compound & space group & case & measured & theory & remark & result \\
\hline
Ni2 Y1 Zn4 & I4/mmm & - & - & r²SCAN+rVV10 & - & D(E) averaged from about 0.2 eV below to about 0.2 eV above E$_{F}$ 0.459 states/eV per atom \\
Co1 Hf1 Zn1 & Cmcm & +1.5% axial strain in the [100] direction & - & rMS-RPBEl & - & D(E) averaged from about 0.2 eV below to about 0.2 eV above E$_{F}$ 0.539 states/eV per atom; energy relative to the unstrained structure 1.535 meV/atom; uniaxial stress (tension positive) 2.634 GPa \\
Au2InAg2Sb & P-4m2 & - & - & SOGGA & - & D(E) averaged from about 0.2 eV below to about 0.2 eV above E$_{F}$ 0.345 states/eV per atom \\
Pd1 Ru1 Si2 Y1 & I$\bar{4}$m2 & - & - & HSE06 hybrid DFT & - & D(E) averaged from about 0.2 eV below to about 0.2 eV above E$_{F}$ 0.334 states/eV per atom \\
C2 Cr1 Ti1 & R3m & in the TiMoC$_{2}$ lattice & - & r2SCAN meta-GGA & - & D(E) averaged from about 0.2 eV below to about 0.2 eV above E$_{F}$ 0.086 states/eV per atom \\
PdSnS2 & R-3m & on the lattice of PdSnSe2 & - & DFT (PBEsol) & - & D(E) averaged from about 0.2 eV below to about 0.2 eV above E$_{F}$ 0.721 states/eV per atom; ⟨v$_{F}$⟩ 5.454 10⁵ m/s; ħω_p (directional average) 5.656 eV; ab-plane unscreened plasma frequency 5.671 eV; ħω_p,c 5.625 eV; direction-averaged ρλ 9.525 10⁻¹⁶ Ω m² \\
TaB2 & I41/amd & - & - & DFT-LDA & - & D(E) averaged from about 0.2 eV below to about 0.2 eV above E$_{F}$ 0.302 states/eV per atom \\
Ge1 Ir1 Ti1 & P$\bar{6}$m2 & +1.5% axial strain along [0001] at fixed cross-section & - & rVV10 & - & D(E) averaged from about 0.2 eV below to about 0.2 eV above E$_{F}$ 0.731 states/eV per atom; ⟨v$_{F}$⟩ 3.857 10⁵ m/s \\
As1 Ba2 & Fm$\bar{3}$m & - & - & rev-vdW-DF2 & - & D(E) averaged from about 0.2 eV below to about 0.2 eV above E$_{F}$ 0.772 states/eV per atom; ⟨v$_{F}$⟩ 3.555 10⁵ m/s \\
Hf2 Y1 & R$\bar{3}$m & - & - & optPBE-vdW & - & D(E) averaged from about 0.2 eV below to about 0.2 eV above E$_{F}$ 1.248 states/eV per atom; ⟨v$_{F}$⟩ 2.762 10⁵ m/s \\
Mn$_{3}$Si (trimanganese silicide) & P6$_{3}$/mmc & - & Mn3Si (DO3, Fm-3m): ordered moment = 1.7 μB (for Mn, B site, neutron diffraction) & r2SCAN meta-GGA & not the ground state & D(E) averaged from about 0.2 eV below to about 0.2 eV above E$_{F}$ 0.429 states/eV per atom; degree of spin polarisation around E$_{F}$ -2.97 %; largest atomic spin magnetic moment 3.300 μ_B \\
Al1 Sn1 Ti2 & I$\bar{4}$m2 & - & - & DFT (PBEsol) & - & D(E) averaged from about 0.2 eV below to about 0.2 eV above E$_{F}$ 0.661 states/eV per atom; ⟨v$_{F}$⟩ 3.305 10⁵ m/s; Hill shear modulus 70.04 GPa; VRH-averaged elastic modulus E 175.5 GPa; elastic modulus C$_{11}$ 189.2 GPa; elastic modulus C$_{12}$ 128.0 GPa \\